Calculated properties

| Crystal | Symmetry | Functional | Result |
|---|---|---|---|
| Zr4GeN2 | Cmcm | phonons alone in r2SCAN, at 300 K | electronic mean free path ℓ at T = 300 K from r²SCAN, with any spin–orbit coupling correction included 4.0 nm; resistivity due to phonon scattering at 300 K, calculated with the r2SCAN functional and any correction for spin-orbit interaction 57.73 uOhm cm |
| Y4Mg3Sn | R-3m | the Boltzmann equation for a metal (on r2SCAN's electron-phonon coupling, with PBEsol's spin-orbit correction) | electronic mean free path ℓ at T = 300 K from r²SCAN, with any spin–orbit coupling correction included 6.3 nm; resistivity due to phonon scattering at 300 K, calculated with the r2SCAN functional and any correction for spin-orbit interaction 35.75 uOhm cm; electrical resistivity of a square nanowire 8 nm wide at 300 K (r2SCAN, with any SOC correction) 57.2 uOhm cm; r2SCAN Drude scattering time τ of electrons at 300 K, including any SOC correction 15.8 fs; resistivity anisotropy ρ_max/ρ_min (r2SCAN, with any spin-orbit correction) 1.06; electrical resistivity due to phonon scattering at 300 K in the direction of highest conductivity (r²SCAN plus any spin-orbit coupling correction) 35.04 uOhm cm |
| Nb2MoB2 | P4/mbm | phonons alone in r2SCAN, at 300 K | electronic mean free path ℓ at T = 300 K from r²SCAN, with any spin–orbit coupling correction included 11.8 nm; resistivity due to phonon scattering at 300 K, calculated with the r2SCAN functional and any correction for spin-orbit interaction 19.51 uOhm cm |
| LaRu2Si2 | I4/mmm | phonons alone in r2SCAN, at 300 K | electronic mean free path ℓ at T = 300 K from r²SCAN, with any spin–orbit coupling correction included 10.5 nm; resistivity due to phonon scattering at 300 K, calculated with the r2SCAN functional and any correction for spin-orbit interaction 16.64 uOhm cm |
| YCoSi2 | Cmcm | phonons alone in r2SCAN, at 300 K | electronic mean free path ℓ at T = 300 K from r²SCAN, with any spin–orbit coupling correction included 5.4 nm; phonon-limited electrical resistivity at 300 K 24.40 uOhm cm |
| Ti3N2 | R-3c | phonons alone in r2SCAN, at 300 K | electronic mean free path ℓ at T = 300 K from r²SCAN, with any spin–orbit coupling correction included 4.9 nm; phonon-limited electrical resistivity at 300 K 44.70 uOhm cm |
| Ta3Cu2 | I4/mmm | the Boltzmann equation for a metal (on r2SCAN's electron-phonon coupling, with PBEsol's spin-orbit correction) | electronic mean free path ℓ at T = 300 K from r²SCAN, with any spin–orbit coupling correction included 5.1 nm; resistivity due to phonon scattering at 300 K, calculated with the r2SCAN functional and any correction for spin-orbit interaction 26.31 uOhm cm; electrical resistivity of a square nanowire 8 nm wide at 300 K (r2SCAN, with any SOC correction) 30.2 uOhm cm; r2SCAN Drude scattering time τ of electrons at 300 K, including any SOC correction 9.8 fs; maximum-to-minimum directional resistivity ratio 4.07; lowest principal resistivity ρ_min at 300 K (phonon scattering only) 19.70 uOhm cm |
| Pd2B | Pnnm | phonons alone in r2SCAN, at 300 K | electronic mean free path ℓ at T = 300 K from r²SCAN, with any spin–orbit coupling correction included 11.7 nm; phonon-limited electrical resistivity at 300 K 11.20 uOhm cm |
| Nb5Sb4 | I4/m | the Boltzmann equation for a metal (on r2SCAN's electron-phonon coupling, with PBEsol's spin-orbit correction) | electronic mean free path ℓ at T = 300 K from r²SCAN, with any spin–orbit coupling correction included 4.9 nm; resistivity due to phonon scattering at 300 K, calculated with the r2SCAN functional and any correction for spin-orbit interaction 59.13 uOhm cm; electrical resistivity of a square nanowire 8 nm wide at 300 K (r2SCAN, with any SOC correction) 64.8 uOhm cm; r2SCAN Drude scattering time τ of electrons at 300 K, including any SOC correction 12.1 fs; maximum-to-minimum directional resistivity ratio 1.55; lowest principal resistivity ρ_min at 300 K (phonon scattering only) 45.22 uOhm cm |
| Li2IrGa | F-43m | the Boltzmann equation for a metal (on r2SCAN's electron-phonon coupling, with PBEsol's spin-orbit correction) | electronic mean free path ℓ at T = 300 K from r²SCAN, with any spin–orbit coupling correction included 12.9 nm; resistivity due to phonon scattering at 300 K, calculated with the r2SCAN functional and any correction for spin-orbit interaction 8.68 uOhm cm; electrical resistivity of a square nanowire 8 nm wide at 300 K (r2SCAN, with any SOC correction) 23.7 uOhm cm; Drude scattering time τ at 300 K 14.3 fs; resistivity anisotropy ρ_max/ρ_min (r2SCAN, with any spin-orbit correction) 1.00; electrical resistivity due to phonon scattering at 300 K in the direction of highest conductivity (r²SCAN plus any spin-orbit coupling correction) 8.68 uOhm cm |
| Pd8CuSb2 | Immm | the Boltzmann equation for a metal (on r2SCAN's electron-phonon coupling, with PBEsol's spin-orbit correction) | electronic mean free path ℓ at T = 300 K from r²SCAN, with any spin–orbit coupling correction included 16.0 nm; phonon-limited electrical resistivity at 300 K 10.60 uOhm cm; electrical resistivity of a square nanowire 8 nm wide at 300 K (r2SCAN, with any SOC correction) 22.6 uOhm cm; r2SCAN Drude scattering time τ of electrons at 300 K, including any SOC correction 23.5 fs; resistivity anisotropy ρ_max/ρ_min (r2SCAN, with any spin-orbit correction) 1.47; electrical resistivity due to phonon scattering at 300 K in the direction of highest conductivity (r²SCAN plus any spin-orbit coupling correction) 9.00 uOhm cm |
| Ba5O4 | I4/m | phonons alone in r2SCAN, at 300 K | electronic mean free path ℓ at T = 300 K from r²SCAN, with any spin–orbit coupling correction included 5.1 nm; resistivity due to phonon scattering at 300 K, calculated with the r2SCAN functional and any correction for spin-orbit interaction 56.63 uOhm cm |
| rock-salt ZrAs | - | phonons alone in r2SCAN, at 300 K | electronic mean free path ℓ at T = 300 K from r²SCAN, with any spin–orbit coupling correction included 2.7 nm; resistivity due to phonon scattering at 300 K, calculated with the r2SCAN functional and any correction for spin-orbit interaction 40.35 uOhm cm |
| In2AsSe | P4/mmm | phonons alone in r2SCAN, at 300 K | electronic mean free path ℓ at T = 300 K from r²SCAN, with any spin–orbit coupling correction included 12.1 nm; resistivity due to phonon scattering at 300 K, calculated with the r2SCAN functional and any correction for spin-orbit interaction 14.25 uOhm cm |
| ScSn2 | Cmcm | the Boltzmann equation for a metal (on r2SCAN's electron-phonon coupling, with PBEsol's spin-orbit correction) | electronic mean free path ℓ at T = 300 K from r²SCAN, with any spin–orbit coupling correction included 7.8 nm; phonon-limited electrical resistivity at 300 K 20.55 uOhm cm; electrical resistivity of a square nanowire 8 nm wide at 300 K (r2SCAN, with any SOC correction) 29.3 uOhm cm; r2SCAN Drude scattering time τ of electrons at 300 K, including any SOC correction 9.8 fs; resistivity anisotropy ρ_max/ρ_min (r2SCAN, with any spin-orbit correction) 1.78; electrical resistivity due to phonon scattering at 300 K in the direction of highest conductivity (r²SCAN plus any spin-orbit coupling correction) 15.37 uOhm cm |
| HfNbC2 | R-3m | the Boltzmann equation for a metal (on r2SCAN's electron-phonon coupling, with PBEsol's spin-orbit correction) | electronic mean free path ℓ at T = 300 K from r²SCAN, with any spin–orbit coupling correction included 5.1 nm; phonon-limited electrical resistivity at 300 K 21.56 uOhm cm; electrical resistivity of a square nanowire 8 nm wide at 300 K (r2SCAN, with any SOC correction) 34.6 uOhm cm; r2SCAN Drude scattering time τ of electrons at 300 K, including any SOC correction 6.7 fs; resistivity anisotropy ρ_max/ρ_min (r2SCAN, with any spin-orbit correction) 1.14; electrical resistivity due to phonon scattering at 300 K in the direction of highest conductivity (r²SCAN plus any spin-orbit coupling correction) 19.77 uOhm cm |
| Ti4GeN2 | Cmcm | phonons alone in r2SCAN, at 300 K | electronic mean free path ℓ at T = 300 K from r²SCAN, with any spin–orbit coupling correction included 4.5 nm; resistivity due to phonon scattering at 300 K, calculated with the r2SCAN functional and any correction for spin-orbit interaction 43.23 uOhm cm |
| ScHf3 | P63/mmc | the Boltzmann equation for a metal (on r2SCAN's electron-phonon coupling, with PBEsol's spin-orbit correction) | electronic mean free path ℓ at T = 300 K from r²SCAN, with any spin–orbit coupling correction included 5.0 nm; resistivity due to phonon scattering at 300 K, calculated with the r2SCAN functional and any correction for spin-orbit interaction 47.50 uOhm cm; electrical resistivity of a square nanowire 8 nm wide at 300 K (r2SCAN, with any SOC correction) 53.3 uOhm cm; r2SCAN Drude scattering time τ of electrons at 300 K, including any SOC correction 11.0 fs; resistivity anisotropy ρ_max/ρ_min (r2SCAN, with any spin-orbit correction) 1.02; electrical resistivity due to phonon scattering at 300 K in the direction of highest conductivity (r²SCAN plus any spin-orbit coupling correction) 47.12 uOhm cm |
| Zr3NbC4 | R-3m | phonons alone in r2SCAN, at 300 K | electronic mean free path ℓ at T = 300 K from r²SCAN, with any spin–orbit coupling correction included 4.8 nm; phonon-limited electrical resistivity at 300 K 36.96 uOhm cm |
| BaIrIn4 | Pmma | the Boltzmann equation for a metal (on r2SCAN's electron-phonon coupling, with PBEsol's spin-orbit correction) | electronic mean free path ℓ at T = 300 K from r²SCAN, with any spin–orbit coupling correction included 9.0 nm; resistivity due to phonon scattering at 300 K, calculated with the r2SCAN functional and any correction for spin-orbit interaction 36.77 uOhm cm; electrical resistivity of a square nanowire 8 nm wide at 300 K (r2SCAN, with any SOC correction) 38.8 uOhm cm; r2SCAN Drude scattering time τ of electrons at 300 K, including any SOC correction 13.8 fs; maximum-to-minimum directional resistivity ratio 2.20; lowest principal resistivity ρ_min at 300 K (phonon scattering only) 23.74 uOhm cm |
| Y2Cu2Ge3 | Cmcm | phonons alone in r2SCAN, at 300 K | electronic mean free path ℓ at T = 300 K from r²SCAN, with any spin–orbit coupling correction included 9.8 nm; phonon-limited electrical resistivity at 300 K 36.18 uOhm cm |
| ZrTaC2 | R-3m | the Boltzmann equation for a metal (on r2SCAN's electron-phonon coupling, with PBEsol's spin-orbit correction) | electronic mean free path ℓ at T = 300 K from r²SCAN, with any spin–orbit coupling correction included 6.1 nm; phonon-limited electrical resistivity at 300 K 17.75 uOhm cm; electrical resistivity of a square nanowire 8 nm wide at 300 K (r2SCAN, with any SOC correction) 30.8 uOhm cm; r2SCAN Drude scattering time τ of electrons at 300 K, including any SOC correction 7.2 fs; resistivity anisotropy ρ_max/ρ_min (r2SCAN, with any spin-orbit correction) 1.15; electrical resistivity due to phonon scattering at 300 K in the direction of highest conductivity (r²SCAN plus any spin-orbit coupling correction) 16.19 uOhm cm |
| Hf2TlC | P63/mmc | the Boltzmann equation for a metal (on r2SCAN's electron-phonon coupling, with PBEsol's spin-orbit correction) | electronic mean free path ℓ at T = 300 K from r²SCAN, with any spin–orbit coupling correction included 17.5 nm; resistivity due to phonon scattering at 300 K, calculated with the r2SCAN functional and any correction for spin-orbit interaction 13.03 uOhm cm; electrical resistivity of a square nanowire 8 nm wide at 300 K (r2SCAN, with any SOC correction) 19.9 uOhm cm; r2SCAN Drude scattering time τ of electrons at 300 K, including any SOC correction 23.2 fs; maximum-to-minimum directional resistivity ratio 8.50; lowest principal resistivity ρ_min at 300 K (phonon scattering only) 9.20 uOhm cm |
| HfNiBe4 | P-6m2 | the Boltzmann equation for a metal (on r2SCAN's electron-phonon coupling, with PBEsol's spin-orbit correction) | electronic mean free path ℓ at T = 300 K from r²SCAN, with any spin–orbit coupling correction included 7.4 nm; phonon-limited electrical resistivity at 300 K 20.64 uOhm cm; electrical resistivity of a square nanowire 8 nm wide at 300 K (r2SCAN, with any SOC correction) 19.5 uOhm cm; r2SCAN Drude scattering time τ of electrons at 300 K, including any SOC correction 11.9 fs; resistivity anisotropy ρ_max/ρ_min (r2SCAN, with any spin-orbit correction) 2.71; electrical resistivity due to phonon scattering at 300 K in the direction of highest conductivity (r²SCAN plus any spin-orbit coupling correction) 11.96 uOhm cm |
| Zr2MoIn | P4/mmm | phonons alone in r2SCAN, at 300 K | electronic mean free path ℓ at T = 300 K from r²SCAN, with any spin–orbit coupling correction included 5.5 nm; resistivity due to phonon scattering at 300 K, calculated with the r2SCAN functional and any correction for spin-orbit interaction 35.24 uOhm cm |
| HfPdAu2 | Pmmn | the Boltzmann equation for a metal (on r2SCAN's electron-phonon coupling, with PBEsol's spin-orbit correction) | electronic mean free path ℓ at T = 300 K from r²SCAN, with any spin–orbit coupling correction included 10.7 nm; phonon-limited electrical resistivity at 300 K 19.74 uOhm cm; electrical resistivity of a square nanowire 8 nm wide at 300 K (r2SCAN, with any SOC correction) 33.5 uOhm cm; r2SCAN Drude scattering time τ of electrons at 300 K, including any SOC correction 14.4 fs; resistivity anisotropy ρ_max/ρ_min (r2SCAN, with any spin-orbit correction) 1.81; electrical resistivity due to phonon scattering at 300 K in the direction of highest conductivity (r²SCAN plus any spin-orbit coupling correction) 15.49 uOhm cm |
| ZrNi4P2 | P42/mnm | phonons alone in r2SCAN, at 300 K | electronic mean free path ℓ at T = 300 K from r²SCAN, with any spin–orbit coupling correction included 3.2 nm; phonon-limited electrical resistivity at 300 K 42.97 uOhm cm |
| NiSb2 | Pnnm | the Boltzmann equation for a metal (on r2SCAN's electron-phonon coupling, with PBEsol's spin-orbit correction) | electronic mean free path ℓ at T = 300 K from r²SCAN, with any spin–orbit coupling correction included 11.8 nm; phonon-limited electrical resistivity at 300 K 15.15 uOhm cm; electrical resistivity of a square nanowire 8 nm wide at 300 K (r2SCAN, with any SOC correction) 27.1 uOhm cm; r2SCAN Drude scattering time τ of electrons at 300 K, including any SOC correction 15.1 fs; resistivity anisotropy ρ_max/ρ_min (r2SCAN, with any spin-orbit correction) 1.29; electrical resistivity due to phonon scattering at 300 K in the direction of highest conductivity (r²SCAN plus any spin-orbit coupling correction) 13.06 uOhm cm |
| MoRu3 | P-6m2 | phonons alone in r2SCAN, at 300 K | electronic mean free path ℓ at T = 300 K from r²SCAN, with any spin–orbit coupling correction included 4.0 nm; phonon-limited electrical resistivity at 300 K 17.68 uOhm cm |
| TbB2C2 | P4/mbm | phonons alone in r2SCAN, at 300 K | electronic mean free path ℓ at T = 300 K from r²SCAN, with any spin–orbit coupling correction included 10.2 nm; resistivity due to phonon scattering at 300 K, calculated with the r2SCAN functional and any correction for spin-orbit interaction 16.34 uOhm cm |
| Sc4As3S | Pm-3m | phonons alone in r2SCAN, at 300 K | electronic mean free path ℓ at T = 300 K from r²SCAN, with any spin–orbit coupling correction included 12.9 nm; phonon-limited electrical resistivity at 300 K 19.27 uOhm cm |
| Zr6AlO | R-3 | phonons alone in r2SCAN, at 300 K | electronic mean free path ℓ at T = 300 K from r²SCAN, with any spin–orbit coupling correction included 1.9 nm; resistivity due to phonon scattering at 300 K, calculated with the r2SCAN functional and any correction for spin-orbit interaction 105.53 uOhm cm |